First-principles data

gaseous BMe3(OH2), name: aquatrimethylboron / binary-encounter-Bethe (BEB) theory on G0W0 levels//ωB97X-D3(BJ) (remark: not checked against measurements) / total electron ionization cross section at 12 eV: 0.353 Å² / total electron ionization cross section at 15 eV: 1.82 Å² / total electron ionization cross section at 20 eV: 5.23 Å² / total electron ionization cross section at 30 eV: 10.1 Å² / total electron ionization cross section at 50 eV: 14.0 Å² / total electron ionization cross section at 70 eV: 14.8 Å²